Simulation summary

Compound & Space group & Method & Electron effective mass [m0] \\
\hline
Rb2PdBr2ClI & Amm2 & LAK & 0.80 \\
Bi5SbS2Te7 & Cm & HSE06+D3(BJ) & 0.23 \\